According to r2SCAN+DMFT at 600 K with no U on the anions, tetragonal copper metaborate (I-4, #82) (double counting: following, bands: r2scan, kelvin: 600) has a relative DMFT spectral weight of the magnetic ions at the poorer gap edge (taken as 0 for no gap or a gap set by a wide band) of 41 %.
According to r2SCAN, Cr5B2 (Cmmm) has an average volume per atom of 10.2 Å3/atom.
According to r2SCAN+rVV10, tr3-calcium disilicide has a net magnetic moment μ of 0.00 μB/atom.
According to r2SCAN, cubic Sc16IrZnGa6Al8 (Fm-3m, #225) has a bulk modulus of 85 GPa.
At the PBEsol level, cubic CoPdAu6 (Fm-3m, #225) shows a formation energy from the elements of 0.10 eV/atom.
According to r2SCAN+rVV10, tetragonal MgSnSb2 (P-42c, #112) has a mass per unit volume of 4.68 g/cc, a signed distance to the hull of all other phases (positive above) of 32 meV atom⁻¹ and an energy of cohesion of 2.88 eV/atom.
At the rev-vdW-DF2 level, monoclinic nitrogen dioxide (P21, #4) shows a formation energy from the elements of -0.20 eV/atom.
At the r2SCAN+DMFT at 600 K with a fixed double counting, paramagnetic level, MnRu3 (P63/mmc) (double counting: fixed, bands: r2scan, kelvin: 600) shows a DMFT gap in the paramagnetic phase of 0.0 eV, a DMFT mass enhancement of 1.46 and a DMFT Sommerfeld coefficient per mole of formula units of 13.7 mJ/(mol K²).
At the r2SCAN level, tetragonal Co2NiAl4 (I4/mmm, #139) (remark: the magnetic order is undecided) shows a net magnetic moment μ of 0.00 μB/atom.
At the r2SCAN level, tetragonal Y2CoNi (I41md, #109) shows an average volume per atom of 20.7 Å3/atom.
At the r2SCAN+rVV10 level, orthorhombic MnSc2HfSe6 (Fdd2, #43) shows an average volume per atom of 23.5 Å3/atom.
At the r2SCAN+rVV10 level, monoclinic PdP2S4 (P21/c, #14) (NM calculation) shows a formation energy from the elements of -0.22 eV/atom.